DFT results

4H-SiC, P(Si)-Sc(Si), 4H polytype, charge +1, spin 1/2, on the quasi-cubic site of Si and the quasi-cubic site of Si, about C1 symmetry, nucleus: Si with 4 C at 1.86 to 1.90 Å, 1.88 Å from the atom with the most spin; DD-PBE0 on HSE06 geometries; Voronoi atomic spin population ρ 0.006 electrons
silicon (100) surface (2×1) whose dimers each carry one hydrogen atom and one OH group, with all the groups on the same side of the row, Si atom (bonded to 2 Cl, and to O of the surface) of intact adsorbed SiCl2, at a coverage of 0.85/nm²; r2SCAN on r2SCAN+rVV10 geometries (remark: the surface is metastable, as it has a lower form; at best metastable, as a reacted form is lower); ground-state QTAIM charge of Si 1.55 e; atoms-in-molecules (AIM) charge on Si with the core vacancy present and its charge counted 1.51 e; number of electrons gained by the adsorbate on core-hole formation from Bader analysis, which overestimates the charge transfer 0.33
PH3 on unpassivated IrO2(110), intact molecule, surface coverage 0.83 nm^-2; r2SCAN+rVV10 (remark: the thin slab distorts; at best metastable, as a reacted form is lower in r2SCAN+rVV10); shortest P-Ir bond length between adsorbate and surface 2.25 Å; largest adsorption-induced change in P-H bond length -0.012 Å
Mn at a Σ = 11 (332)[1-10] symmetric tilt GB in body-centred cubic Mo, substitutional at the most compressed Mo site, one solute per 0.93 nm²; r2SCAN (remark: this method missed its lab check); dopant or impurity segregation energy, bulk Mo substitutional site as zero (negative if trapped) 0.24 eV
substitutional Si on an Al site at the metastable Al-terminated θ-CuAl2(001)/Ta-terminated WC-type TaN(0001) coincidence interface, interfacial solute density of one atom per 1.08 nm², 3:15 surface cells in coincidence at 15°, TaN side strained by 0.1% and -3.7%; r2SCAN (remark: not checked against measurements; an idealized interface, with no sites tried inside the TaN; the clean interface may be only metastable; the fracture surfaces are metastable; the host has moments that may be an artifact; the conductor would break within itself first); EFS^seg, bulk CuAl2 substitutional site to CuAl2 fracture surface (negative if bound) -0.82 eV
rhodium interstitial in amorphous As2Se3, q = -1, midgap Fermi level, mean over the most stable site in each supercell; HSE06 on r2SCAN geometries (remark: not checked against measurements; a learned potential made the glass; the guest binds to a flaw of the glass in some cells); insertion energy relative to an isolated Rh atom -5.32 eV
bare Rh(111), Ru atom (in C5H5Ru; bonded to 5 C, and to 3 Rh of the surface) of reacted RuCp2 (split into C5H5Ru (on Rh) and C5H5 (on Rh)), coverage 1.01 per nm²; r2SCAN ΔSCF on r2SCAN+rVV10 geometries (remark: its lab check passed, but had no case like this; its calibration, in a metal, may not carry over; other products may be lower; less sure for a transition metal in a compound); Ru 3d5/2 binding energy (referenced to the Fermi level, calibrated to one measured line) 279.69 eV
aqueous cleavage of the Si-Si bond of Si(OH)3-SiH2CH3 (a cluster model of carbon-doped silicon) by water, in neat water with 3 additional explicit waters, associative route; LC-ωPBE-D3(BJ)/SMD//B3LYP-D4 (remark: this method missed its lab check; the change with temperature is unreliable); base-10 logarithm of the per-bond Eyring rate (s⁻¹) in neat water at 80 °C -9.3; base-10 logarithm of the per-bond Eyring rate (s⁻¹) in neat water at 160 °C -6.9
amorphous InGaZnO4 with a low mass density of 4.75 g cm⁻³, O atom (bonded to 1 In, 1 Ga and 1 Zn; 2.71 Å from the defect) at an O vacancy holding one H (charge -1; as H on metal; the missing O was bonded to 2 In, 1 Ga and 1 Zn; nearest metals In at 1.7 Å, Ga at 2.0 Å, In at 2.4 Å, Zn at 2.7 Å and Zn at 3.4 Å); LAK on r2SCAN geometries (remark: such values missed their lab check; a learned potential made the glass; it may ionize in a larger cell; metals trap two of the electrons, and in HSE06 such forms are almost never as stable as charge +1); ¹⁷O quadrupole coupling constant (C_Q) 5.09 MHz
(001)Si/Si3N4 structure, N atom (bonded to 3 Si at 1.66 to 1.83 Å; 3.4 Å from the defect's centre; 2.5 Å into the amorphous Si3N4 from the interface) at an N vacancy (charge +1; 3.2 Å into the amorphous Si3N4 from the interface) in a stack; PBEsol ΔSCF on HSE06 geometries (remark: atoms' shifts narrowly missed their lab check; one small model of the interface; a final state kept from drawing electrons into an empty level); N 1s binding energy shift with respect to the same atom without the defect 0.90 eV; initial-state contribution to the N 1s core-level shift relative to the same atom without the defect 0.91 eV; final-state contribution to the N 1s core-level shift relative to the same atom without the defect -0.01 eV
a-InGaO (In:Ga = 2:1), O atom (bonded to 2 In and 1 Ga; to 2 In and 2 Ga without the defect; 3.64 Å from the defect) at an O vacancy holding one H (charge -1; as H on metal; the missing O was bonded to 2 In and 2 Ga; nearest metals In at 1.9 Å, Ga at 2.1 Å, In at 2.2 Å, Ga at 2.3 Å and Ga at 3.4 Å); LAK on r2SCAN geometries (remark: such values missed their lab check; a learned potential made the glass; it may ionize in a larger cell; metals trap two of the electrons, and in HSE06 such forms are almost never as stable as charge +1; includes a lasting rearrangement of the glass); ¹⁷O quadrupole coupling constant (C_Q) 5.73 MHz
RuO2 [P42/mnm], V_O–Ar complex, argon with 3 Ru and 9 O in its coordination shell; r2SCAN+rVV10 on rescaled r2SCAN geometries (remark: not checked against measurements; run without spin, though r2SCAN would give the crystal moments; the small cell strains the interstitial, raising its energy); binding energy of interstitial argon to the vacancy excluding ZPE (positive for attraction) 5.74 eV; energy released when the vacancy captures an interstitial Ar atom (positive if exothermic, with r²SCAN zero-point correction) 5.75 eV
layer of O adatoms on W(110), 10.5 oxygen atoms per square nanometer; r2SCAN+rVV10 on rescaled rev-vdW-DF2 geometries (remark: the same calculation in rev-vdW-DF2 missed its lab check on pure metals); average adsorption energy per O atom relative to H2O(g) − H2(g), negative if exothermic -1.83 eV
β-Si3N4 (0001) with surface densities of 6.0 nm⁻² for NH2 and 6.0 nm⁻² for NH, C atom (in C8H21N3Ta; bonded to 3 H and C; one of 5 alike) of the adsorbed product of the step N-Ta(NtBu)(NEt2)2* + NH3 → N-Ta(NtBu)(NH2)(NEt2)* + HNEt2 (earlier: Ta(NtBu)(NEt2)3 binds at N-H and loses NEt2 as HNEt2), at a coverage of 0.67/nm²; r2SCAN ΔSCF on r2SCAN+rVV10 geometries (remark: not checked against measurements; the product may have lower forms); core-level C 1s binding-energy shift (relative to C bonded to 3 H and C in gaseous Ta(NtBu)(NEt2)3, C-C 1.53 Å) -0.67 eV; initial-state part of the C 1s shift (relative to C bonded to 3 H and C in gaseous Ta(NtBu)(NEt2)3, C-C 1.53 Å) -0.03 eV; final-state (screening) part of the C 1s shift (relative to C bonded to 3 H and C in gaseous Ta(NtBu)(NEt2)3, C-C 1.53 Å) -0.64 eV
clean RuAl(110) surface, ordered monolayer of the sulfonic acid C10H5F17O3S (R-SO3H → RSO3* + ½ H2, R = 1H,1H,2H,2H-perfluorodecyl); r2SCAN+rVV10 on rev-vdW-DF2 geometries (remark: not checked against measurements; r2SCAN+rVV10's magnetism here may be an artefact; a small difference, which magnifies errors); energy change per molecule added on taking the packing density from 2.28 to 2.66 per nm² (negative if energy is released) -3.4 eV; energy change per molecule added on taking the packing density from 2.66 to 3.19 per nm² (negative if energy is released) -2.8 eV
zinc-blende GaAs [F-43m], Be(Ga)-Va(As), charge +1, spin 1/2, about Cs symmetry, nucleus: Ga with 4 As at 2.45 to 2.48 Å, 4.04 Å from the atom with the most spin, mean of 2 alike; HSE06 (remark: this charge is never the stable one; the isotropic part lacks core polarization); isotropic hyperfine parameter a(⁶⁹Ga) 60.3 MHz; anisotropic part (A∥ − a_iso)/2 of the ⁶⁹Ga hyperfine interaction 4.34 MHz
rhombohedral Bi2Se3, As(i) center; DD-RSH-CAM (remark: a lower state may be missing; spin-orbit coupling matters here, and is left out; a charge may not be stable; this method missed its lab check); (3+/1-) CTL above the VBM 0.71 eV; (3+/1-) CTL below the CBM 0.04 eV
Ta-site La in amorphous Ta75Si25, arithmetic mean over sites; r2SCAN (remark: a learned potential made the glass); q_Bader(La) 0.47 e; Bader region volume of the La atom 19.7 Å^3; La magmom 0 Bohr magnetons; minimum interatomic distance to La 2.64 Å
O vacancy in the vicinity of the a-SiO2/a-HfO2 interface, 5.6 Å into the amorphous HfO2 from interface 2, total charge +1, reaction: H in the O vacancy → the vacancy + H on a nearby anion; HISS + transition-state theory with a kT/h prefactor (remark: one path at one site in one model; not checked against measurements); log10 of the zero-point-energy-corrected forward reaction frequency in Hz (s⁻¹) at 125 °C -30.0; log10 of the zero-point-energy-corrected forward reaction frequency in Hz (s⁻¹) at 400 °C -12.2
TiB2 [P6/mmm], Sc(Ti) center; optB86b-vdW on r2SCAN geometries (remark: not checked against measurements; may not be converged with the cell's size); defect formation energy of dissolved Sc, chemical potentials fixed by bulk Sc and bulk Ti 0.53 eV
initially bare ZrN(100) with 7.2 N per nm² removed and 3 F put in place of each, in-plane supercell area: 0.84 nm2; rev-vdW-DF2//r2SCAN+rVV10 (remark: a rebuilt layer, which a real surface needn't reach); work function Φ 5.26 eV; change in work function from the unmodified surface 2.54 eV
antipolar orthorhombic (Pbca) Hf0.5Zr0.5O2 with Er on 6.25% of the cation sites and compensating vacancies on 1.56% of the O sites, clamped to the polar phase's (111) plane at 0% biaxial strain, in its own lowest orientation, one quasi-random Hf15Zr15Er2O63 cell; LDA (remark: not checked against measurements); energy difference from the polar Pca2_1 film, E − E_film(Pca2_1) -12.2 meV per formula unit
NH2_ad on the Si-terminated (112) facet of tetragonal WSi2 in the presence of 14.5 preadsorbed silicon atoms per nm², periodic surface cell of 1.24 square nanometres; RPBE//rev-vdW-DF2 (remark: the same calculation in rev-vdW-DF2 missed its lab check on clean surfaces; the search may have missed a lower arrangement of the layer); E_form using NH3 gas and H2 gas as references -0.59 eV; ΔΔE_ads vs. clean surface (positive = weaker binding) 0.18 eV
Cl/Ru(10-10) (single adatom); transition-state theory on RPBE with PBEsol's prefactor (remark: the same calculation in r2SCAN+rVV10 missed its lab check on barriers; the slab's magnetism may be an artefact); hopping rate per path in the easiest direction at 25 °C 9400 s⁻¹; hopping rate per path in the easiest direction at 100 °C 470000 s⁻¹; hopping rate per path in the easiest direction at 250 °C 4e+07 s⁻¹; hopping rate per path in the easiest direction at 400 °C 4.8e+08 s⁻¹
wurtzite AlN [P63mc], Os(Al) center, net spin moment: 3 μB for charge -2, 2 μB for charge -3; DD-r2SCAN; (2-/3-) CTL above the VBM 5.87 eV; (2-/3-) CTL below the CBM 0.77 eV
amorphous In-Zn oxide (In:Zn = 1:3), O atom (of those within 4 Å) whose 1s level changes most at interstitial H (charge -1); LAK on r2SCAN geometries (remark: such values missed their lab check; a learned potential made the glass; some sites may ionize in a larger cell; some sites aren't minima in HSE06; some sites include a lasting rearrangement of the glass; most sites probably have a lower form); mean absolute ¹⁷O NQCC (C_Q) of 28 oxygen sites 2.52 MHz; ¹⁷O NMR quadrupolar coupling magnitude abs(C_Q), lowest of 28 sites 0.50 MHz; maximum magnitude of the ¹⁷O quadrupolar coupling constant C_Q over 28 sites 4.67 MHz; 1σ dispersion in the magnitude of C_Q (e²qQ/h) for ¹⁷O over 28 sites 1.10 MHz; absolute value of C_Q(¹⁷O), averaged over the 7 sites with 2 In + 2 Zn coordination 1.81 MHz; absolute value of C_Q(¹⁷O), averaged over the 13 sites with 1 In + 3 Zn coordination 2.57 MHz
elementary step SiH3CH3* → CH3* + SiH3* on the Si-terminated tetragonal MoSi2(112) slab bearing 4.0 PF3 species per nm², periodic surface cell of 1.24 square nanometres; harmonic transition-state theory on RPBE//rev-vdW-DF2 (remark: the surface itself rearranges; the layer rearranges into a lower form than its reference; the layer has a lower arrangement that the search missed; counts from the reactant's rearranged layer; the top may be too high, as its layer is in a higher form than the reactant's; the search may have missed a lower arrangement of the layer; only an estimate, as no saddle converged; the reactant is unbound in this method, so this means little); log₁₀ of the forward rate constant kf (s⁻¹) at 200 °C -8.0; log₁₀ of the forward rate constant kf (s⁻¹) at 300 °C -4.6; log₁₀ of the forward rate constant kf (s⁻¹) at 400 °C -2.2
cubic Y2O3, F(O)-F(O), charge -1, spin 1/2, about C1 symmetry, nucleus: F with 4 Y at 2.33 to 2.42 Å, 1 F at 2.49 Å and 4 O at 2.58 to 2.65 Å, part of the defect, 4.5 Å from the atom with the most spin; HSE06 (remark: in a test radical the isotropic part was over 25% off the all-electron value); smallest-magnitude principal value of the ¹⁹F hyperfine tensor -0.30 MHz; principal fluorine-19 hyperfine coupling of intermediate magnitude -0.37 MHz; ¹⁹F hyperfine A-tensor eigenvalue with the largest absolute value 0.64 MHz; core spin-polarization component of the ¹⁹F isotropic HFCC 0.00 MHz
an extra F atom in amorphous Ru80P20, in one cell, at the most stable site, with nearby atoms Ru 2.17, Ru 2.25, Ru 2.45, Ru 2.47 Å away, without zero-point energy; RPBE on rescaled r2SCAN geometries (remark: not checked against measurements; a most stable site has a host atom moved to another place, and a lower one may have been missed; a learned potential made the glass); energy of solution per solute atom at the most favorable site with respect to gas-phase F2 -0.39 eV
alpha-quartz SiO2 [P3221], C(Si)-Ge(Si), net spin moment: 1 μB for charge -1, 0 μB for charge -2; r2SCAN (remark: one charge is never the lowest (negative U); the same atoms are lower as another defect; such energies were too low in their lab check); vertical excitation energy from the defect level to the CBM, initial charge state -2 2.95 eV; vertical luminescence energy for valence-band hole capture, initial defect charge -2 3.66 eV
perovskite BaTiO3 with 1 La for Ba and 1 N for O in 8 formula units, lowest arrangement found, stress-free, space group Cm, pseudocubic axes a ≤ b ≤ c; LDA (remark: not checked against measurements); a-axis lattice constant 3.932 Å; lattice parameter b 3.932 Å; length of lattice vector c 3.955 Å; formula unit volume Vfu 61.13 Å^3; average cation–anion–cation bond angle between linked octahedra 174.4 °; maximum lattice angle deviation from 90° 0.1 °
h-BN, N(B)-H(i), at the measured lattice, charge 0, spin 1/2, about Cs symmetry, nucleus: B with 3 N at 1.45 to 1.48 Å, 2.51 Å from the atom with the most spin, mean of 2 alike; HSE06; ¹¹B quadrupolar coupling constant CQ 3.45 MHz; ηQ 0.16; Voronoi atomic spin population ρ 0.035 electrons; PAW-sphere s spin population of the atom 0.003 electrons; p-orbital spin population in the atom's PAW sphere 0.018 electrons